When TlCs₂As₃P₄ (space group Pnma) is calculated with r²SCAN+rVV10, the largest acousto-optic figure of merit for longitudinal sound is 695.57 10⁻¹⁵ s³/kg, the largest Brillouin figure n⁷p²/ρv is 5447.1 10⁻⁹ m² s/kg, the change of the mean refractive index with pressure is 119.51 10⁻³ per GPa and the largest stress-optic coefficient is 144.8 per TPa. We ran r2SCAN meta-GGA on PdNiCa₂O₆ (space group C2/m) and found that its density is 5.36 g/cm³, its energy above competing phases is 57 meV/atom and its cohesive energy is 4.75 eV/atom. We ran r2SCAN meta-GGA on the (131) surface of TaZr₃LiN₆ (space group C2) and found that its surface energy is 1.27 J/m2. We ran r2SCAN meta-GGA on the (100) surface of CsLiGa2Se2Cl4 (space group P1) and found that its surface energy is 0.12 J/m2. We ran r²SCAN with independent particles and G0W0's gap, at long wavelengths on AlSbO₄ (space group Cmm2) (gap: G0W0, wavelength: 589, thickness: 500) and found that its long-wave refractive index by independent particles is 1.82 and its long-wave birefringence by independent particles is 0.078. When ScHf3C4 (space group R-3m) is calculated with r2SCAN meta-GGA, the spin polarisation of the current, negative for the minority spin is 0.00 %, the lowest plasma frequency of any direction is 3.68 eV, the highest plasma frequency of any direction is 4.76 eV, the resistivity times mean free path is 15.1 10⁻¹⁶ Ω m², the resistivity times mean free path, along the best axis is 13.4 10⁻¹⁶ Ω m² and the resistivity times mean free path, along the worst axis is 20.5 10⁻¹⁶ Ω m². When the (011̄4) surface of Al₃Tc₃Zr₂Sc₄ (space group P3̄m1) is calculated with r2SCAN meta-GGA, the surface energy is 1.82 J/m2. We ran r2SCAN meta-GGA on Pt₅MgSi (space group P4/mmm) and found that its shear modulus is 85 GPa and its Young's modulus is 225 GPa. We ran r²SCAN+rVV10 on CdZnAsI (space group Pna21) and found that its volume is 30.0 Å³/atom. When MoMgO₄ (space group F4̄3m) is calculated with r2SCAN meta-GGA (remark: without LO-TO splitting), the highest zone-center phonon frequency is 1013 cm-1. When CuRb₃O₂F₂ (space group Immm) is calculated with HSE06 hybrid DFT, the calculated least direct gap is 3.36 eV and the calculated band gap with spin-orbit coupling is 3.12 eV. When IrScTe (space group F4̄3m) is calculated with r2SCAN meta-GGA, the density is 9.69 g/cm³, the energy above competing phases is 73 meV/atom, the cohesive energy is 5.48 eV/atom and the states at Fermi level is 0.00 per eV per atom. When TcVN (space group P4/nmm) is calculated with r2SCAN meta-GGA, the bulk modulus is 285 GPa. We ran r2SCAN meta-GGA on SnZnO₂F₂ (space group Pmma) and found that its bulk modulus is 156 GPa. When Zr₃Tl₄Se₈ (space group R3̄m) is calculated with r²SCAN+rVV10, the shear modulus is 27 GPa and the Young's modulus is 69 GPa. We ran r2SCAN meta-GGA on ScMn₃O₆ (space group Ia3̄) and found that its net magnetic moment is 0.00 μB/atom. We ran r2SCAN meta-GGA on GaLa₃O₆ (space group Cmc2₁) (temperature: 300) and found that its lattice thermal conductivity along c at 300 K by the Boltzmann equation in r2SCAN is 3.99 W/(m K). When GaAgK₂As₂ (space group Ibam) is calculated with r²SCAN+rVV10, the volume is 24.9 Å³/atom. We ran r2SCAN meta-GGA on ZrPb₆O₈ (space group P2₁/c) and found that its shear modulus is 15 GPa and its Young's modulus is 37 GPa. We ran r2SCAN meta-GGA on AlHgCsTe₃ (space group C2/c) and found that its volume is 39.0 Å³/atom. We ran HSE06 hybrid DFT on Cs2CdGeTe4 (space group C2) and found that its calculated least direct gap is 1.77 eV and its calculated band gap with spin-orbit coupling is 1.36 eV. When the (111) surface of Pd₃YO₄ (space group Pm3̄n) is calculated with DFT (PBEsol), the surface energy is 1.22 J/m2. When Mg₈ScN₂ (space group P3̄m1) is calculated with r2SCAN meta-GGA, the phonon-limited resistivity at 300 K is 10.4 μΩ cm. We ran r2SCAN meta-GGA on SrSiO₃ (space group P1̄) and found that its formation energy is -3.25 eV/atom. In the lab, SrSiO3 (C2/c) shows a formation enthalpy of -1601 kJ/mol, or -3.319 eV/atom (298 K).